Calculated properties

DD-r²SCANH with spin-orbit coupling run on AgGaS3Zn [Cm] finished: theoretical band gap = 2.4 eV
DD-r²SCANH with spin-orbit coupling run on Cd2MgTe3 [Cc] finished: theoretical band gap = 2.3 eV
HSE06 hybrid DFT run on Mn4Nb2O9 [P-3c1] finished: theoretical band gap = 3.4 eV
HSE06 hybrid DFT run on AsK3Se4 [Pnma] finished: theoretical band gap = 2.3 eV
HSE06 hybrid DFT run on Br6Ga2Sr [R3] finished: theoretical band gap = 4.2 eV
GW (G0W0@r²SCAN) run on As2Mg2Zn [P3m1], start: r²SCAN finished: theoretical band gap = 1.4 eV
G0W0 with spin-orbit coupling run on F6HgMg2 [P4_2/mnm] finished: theoretical band gap = 6.7 eV
r²SCANh run on chalcopyrite-type LiN2P finished: theoretical band gap = 5.1 eV